[r2SCAN+rVV10] clean RuAl(110), surface Ru atom (bonded to 6 Al and 4 Ru, and to Cl and Al of the adsorbate; 0.1 Å above the adsorbate-free surface's top heavy atom; one of 2 alike) beside intact adsorbed AlMeCl2, adsorption density 1.00 nm⁻² (remark: at best metastable, as a reacted form is lower): shortest Ru–Al bond length = 2.56 Å, Ru-Al bond length (max) = 2.67 Å, shortest Ru-Ru bond distance = 2.91 Å, maximum Ru–Ru bond length = 3.10 Å, ruthenium–chlorine bond distance to the adsorbate = 2.55 Å, ruthenium–aluminum bond distance to the adsorbate = 2.68 Å